[LC-ωPBE-D3(BJ)/SMD//B3LYP-D4] SiF3–OSi(OH)3 + H2O (aqueous Si–O cleavage, SiO2 cluster model), 6 further explicit waters, in pure water, associative path (remark: this method missed its lab check): Gibbs energy barrier at 25 °C (largest rise from the reactants or any minimum reached first) = 31.8 kJ/mol, log10 of the Eyring rate per bond in s⁻¹ (25 °C, in pure water) = 7.2
[r2SCAN-D4/SMD//B3LYP-D4] Al–N bond cleavage in Al(OH)2(H2O)-NHAl(OH)2(H2O) (a cluster model of AlN) by H2SO4 in aqueous solution, 3 further explicit waters, etchant at 1 mol/L, its parts already together, a path on which the metal first binds the new group (remark: this method missed its lab check; the metal has fewer neighbors than in many solids, so may react far more easily than its film; the metal may hold too few waters; ωB97M-V's barriers on metals are below measured ones; forms with a further bridge, which can be much lower, were left out): Gibbs energy barrier at 25 °C (largest rise from the reactants or any minimum reached first) = 64.8 kJ/mol, log10 of the Eyring rate per bond in s⁻¹ (25 °C, 1 mol/L of preassociated etchant) = 1.4
[ωB97M-V/C-PCM//B3LYP-D4] aqueous reaction of H2SO5 with GeH(GeH3)2-GeH3 (a model cluster for germanium) that oxidizes the Ge–Ge bond, 3 further explicit waters, etchant at 1 mol/L, its parts already together, one-step oxidation (remark: this method missed its lab check; B3LYP-D4 and ωB97M-V disagree, so the saddle may be misplaced; probably too high, as this functional overestimates saddles with a long O-O bond; ωB97M-V's barriers for Ge and SiGe are far above those from measured etch rates): Gibbs energy barrier at 25 °C (largest rise from the reactants or any minimum reached first) = 162.7 kJ/mol, log10 of the Eyring rate per bond in s⁻¹ (25 °C, 1 mol/L of preassociated etchant) = -15.7
[r2SCAN-D4/SMD//B3LYP-D4] the aqueous cleavage of the Si-O bond of Si(OH)3-OSi(NH2)3 (a cluster model of silicon oxynitride) by water (helped by H3PO4), 3 further explicit waters, etchant at 1 mol/L, associative path (remark: this method missed its lab check): Gibbs energy barrier at 25 °C (largest rise from the reactants or any minimum reached first) = 85.6 kJ/mol, log10 of the Eyring rate per bond in s⁻¹ (25 °C, 1 mol/L of etchant) = -2.2
[ωB97M-V/C-PCM//B3LYP-D4] the aqueous cleavage of the Ge-Ge bond of Ge(OGeH3)(GeH3)2-GeH3 (a cluster model of germanium under its native oxide) by HF2⁻, 3 further explicit waters, etchant at 1 mol/L, direct path with no adduct (remark: this method missed its lab check; ωB97M-V's barriers for Ge and SiGe are far above those from measured etch rates): Gibbs energy barrier at 25 °C (largest rise from the reactants or any minimum reached first) = 138.3 kJ/mol, log10 of the Eyring rate per bond in s⁻¹ (25 °C, 1 mol/L of etchant) = -11.4
[ωB97M-V/C-PCM//B3LYP-D4] the aqueous cleavage of the Si-Br bond of Si(SiH3)3-Br (a cluster model of silicon after a halogen's etch) by OH⁻, 6 further explicit waters, etchant at 1 mol/L, direct path with no adduct (remark: this method missed its lab check; rough, as its top isn't a saddle): Gibbs energy barrier at 25 °C (largest rise from the reactants or any minimum reached first) = 32.4 kJ/mol, log10 of the Eyring rate per bond in s⁻¹ (25 °C, 1 mol/L of etchant) = 7.1
[ωB97M-V/SMD//B3LYP-D4] reaction in which H2O2 in water oxidizes the gallium–arsenic bond of the GaAs model cluster Ga(OH)2(H2O)-AsH2, 6 further explicit waters, etchant at 1 mol/L, an alternative to the lowest path found, one-step oxidation (remark: this method missed its lab check; a closed shell was kept, though an open one is lower; probably too high, as this functional overestimates saddles with a long O-O bond; the metal has fewer neighbors than in many solids, so may react far more easily than its film; the metal may hold too few waters; ωB97M-V's barriers on metals are below measured ones): Gibbs energy barrier at 25 °C (largest rise from the reactants or any minimum reached first) = 134.2 kJ/mol
[PBE0-D3(BJ)/SMD//B3LYP-D4] Si(OSiH3)2(SiH3)-H + OH⁻ + N(CH3)4⁺ (aq), Si-H bond cleavage (Si native oxide cluster model), 3 further explicit waters, etchant at 1 mol/L, its parts already together, associative path (remark: this method missed its lab check): Gibbs energy barrier at 25 °C (largest rise from the reactants or any minimum reached first) = 35.0 kJ/mol, log10 of the Eyring rate per bond in s⁻¹ (25 °C, 1 mol/L of preassociated etchant) = 6.7
[ωB97M-V/C-PCM//B3LYP-D4] reaction of H3O⁺(aq) with the HfO2 model cluster Hf(OH)3-OHf(OH)3 that hydrolyzes the Hf–O bond, 2 further explicit waters, etchant at 1 mol/L, hydrolysis (remark: this method missed its lab check; the metal has fewer neighbors than in many solids, so may react far more easily than its film; the metal may hold too few waters; ωB97M-V's barriers on metals are below measured ones; forms with a further bridge, which can be much lower, were left out): Gibbs energy barrier at 25 °C (largest rise from the reactants or any minimum reached first) = 62.1 kJ/mol, log10 of the Eyring rate per bond in s⁻¹ (25 °C, 1 mol/L of etchant) = 1.9
[DLPNO-CCSD(T)/CBS//B3LYP-D4 plus ωB97M-V/SMD solvation] reaction of NH2O⁻(aq) with the low-k SiOCH model cluster Si(OH)2F-CH3 that cleaves the Si–C bond, 3 further explicit waters, etchant at 1 mol/L, associative path (remark: this method missed its lab check; B3LYP-D4 and ωB97M-V disagree, so the saddle may be misplaced): Gibbs energy barrier at 25 °C (largest rise from the reactants or any minimum reached first) = 154.9 kJ/mol, log10 of the Eyring rate per bond in s⁻¹ (25 °C, 1 mol/L of etchant) = -14.3
[LC-ωPBE-D3(BJ)/SMD//B3LYP-D4] Si-P bond hydrolysis of Si(OH)3-PH2 (cluster model of P-doped silicon) in water, 3 further explicit waters, in pure water, an alternative to the lowest path found, direct path with no adduct (remark: this method missed its lab check): Gibbs energy barrier at 25 °C (largest rise from the reactants or any minimum reached first) = 102.5 kJ/mol
[ωB97M-V/C-PCM//B3LYP-D4] Si-Si oxidation step for Si in HF/H2O2/H2O solution (cluster model: SiH(SiH3)(OH)-SiH3), 3 further explicit waters, etchant at 1 mol/L, its parts already together, one-step oxidation (remark: this method missed its lab check): Gibbs energy barrier at 25 °C (largest rise from the reactants or any minimum reached first) = 101.7 kJ/mol, log10 of the Eyring rate per bond in s⁻¹ (25 °C, 1 mol/L of preassociated etchant) = -5.0